Computed values

DFT (LDA) run on P6_3mc GaN, (0001) film at +1% biaxial strain (remark: not checked against measurements) finished: stiffened longitudinal acoustic velocity along c = 8.00 km s⁻¹
scalar-relativistic LDA run on two-atom system of uncharged Xe and Tl in free space, lowest electronic state found, head-on collision, by centre-of-mass energy (remark: not checked against measurements) finished: closest-approach distance at 300 eV = 1.051 angstrom, closest-approach distance at 1000 eV = 0.787 angstrom, closest-approach distance at 3000 eV = 0.577 angstrom
DFT-r2SCAN run on amorphous In-Ga-Zn oxide (In:Ga:Zn = 1:1:2), O atom (bonded to 1 In, 1 Ga and 2 Zn; to 1 Ga and 3 Zn without the defect; 3.07 Å from the defect) at an O vacancy holding two H (charge 0; as two H on metals; the missing O was bonded to 2 In and 2 Zn; nearest metals Zn at 2.1 Å, Zn at 2.2 Å, In at 2.2 Å, In at 2.5 Å and Zn at 3.5 Å) (remark: not checked against measurements; a learned potential made the glass; with the core hole its sign may differ) finished: O 1s XPS binding energy shift (initial-state approximation) referenced to the mean of all O sites in the defect-free film = -0.15 eV, defect-induced initial-state shift in the O 1s binding energy of the same atom = -0.07 eV
r2SCAN+rVV10 run on clean (110) facet of Mo, reaction MoO2Cl2 → MoO2Cl2* (between the inhibitors) at a full inhibitor layer of hexafluoroacetylacetone (enol) (bound by Hhfac → C5HO2F6* + ½ H2; 2.6 per nm²), 1.54 nm² cell (remark: not checked against measurements; the inhibitors move aside, over an unknown barrier; the top may be a constrained point on the way into the layer) finished: apparent barrier (transition state vs. separated reactants) = 0.52 eV, energy barrier with respect to the adsorbed state = 0.95 eV
r2SCAN+rVV10 with HSE06 band edges + a polaron self-interaction correction run on zinc-blende CdTe in F-43m, Au on Cd's site, with chemical potentials relative to the elements of 0 eV for Au and 0 eV for Cd (remark: not checked against measurements) finished: formation energy at the VBM for charge state 0 = 1.88 eV
HSE06 ΔSCF on r2SCAN+rVV10 geometries run on gaseous (1,3-cyclohexadiene)(methylcyclopentadienyl)iridium (Ir(MeCp)(chd)), C atom (bonded to 3 H and C), isolated molecule (remark: its lab check passed, but lacked some of these elements) finished: C 1s core-electron binding energy (CEBE) relative to vacuum after calibration to a single measured line = 290.63 eV, C 1s binding energy shift relative to C bonded to 4 H in gas-phase CH4 = -0.21 eV
HSE06 (partly with r2SCAN force constants) + T-matrix and Boltzmann transport run on C in Fd-3m, V on C's site, charge -1, 2 unpaired electrons, no free-carrier scattering, 1e20 defects/cm³ (remark: the same calculation in r2SCAN missed its lab check on dopants that give free carriers; leaves out scattering by the defect's spin or reorientation; from a small supercell, whose images affect the defect strongly) finished: mean phonon scattering rate at 4 THz due solely to defect-induced IFC changes = 0.61 ns⁻¹, mean phonon scattering rate at 6 THz due solely to defect-induced IFC changes = 3.6 ns⁻¹, mean phonon scattering rate at 8 THz due solely to defect-induced IFC changes = 17 ns⁻¹, mean phonon scattering rate at 12 THz due solely to defect-induced IFC changes = 340 ns⁻¹, mean phonon scattering rate at 16 THz due solely to defect-induced IFC changes = 180 ns⁻¹, mean phonon scattering rate at 24 THz due solely to defect-induced IFC changes = 120 ns⁻¹
binary-encounter-Bethe (BEB) theory on Hartree-Fock orbitals with an ωB97M-V threshold run on gaseous Rh(C5Me5), name: (pentamethylcyclopentadienyl)rhodium (remark: not checked against measurements; Hartree-Fock's electronic state may differ from DFT's) finished: total cross section for ionization by electron impact at 8 eV = 0.959 Å², total cross section for ionization by electron impact at 10 eV = 2.17 Å², total cross section for ionization by electron impact at 12 eV = 3.56 Å², total cross section for ionization by electron impact at 15 eV = 6.39 Å², total cross section for ionization by electron impact at 20 eV = 13.0 Å², total cross section for ionization by electron impact at 30 eV = 22.2 Å²